* Pt4B [R3c, #161]: a learned potential, on a structure that the potential relaxed and DFT didn't volume by a learned potential, on a structure that it relaxed and DFT didn't 13.80 Å³ per atom, formation energy by a learned potential, on a structure that it relaxed and DFT didn't -0.059 eV per atom, energy above rivals by a learned potential, on a structure that it relaxed and DFT didn't 65 meV per atom
* Li4SrP2 [R-3m]: r2SCAN+rVV10 with independent particles and HSE06's gap, at 589 nm birefringence at 589 nm, if that lies below the direct gap 0.271, refractive index at 589 nm, if that lies below the direct gap 2.95